Calculations on TaHf2Si3C6 in #156 with PBE (remark: doubtful: it includes the strain energy of another functional's geometry) yield a heat of formation of -0.07 eV/atom.
With r2SCAN, we obtain for caesium arsenide in #194 a unit-cell parameter a of 8.647 angstrom, a cell length c of 5.825 angstrom, a density of 4.171 g/cm³ and an average nearest-neighbor distance ⟨d_NN⟩ of 3.652 angstrom.
With PBEsol, we obtain for a freestanding sheet of BiSbTe3 an electron band mass of 0.09 m0.
Calculations on a sheet of HfSnS2Se2 (+1.5% uniaxial strain along a shortest lattice vector) with r2SCAN yield a strain energy E_s of 2.054 meV/atom and a uniaxial stress (tension positive) of 1.059 N/m.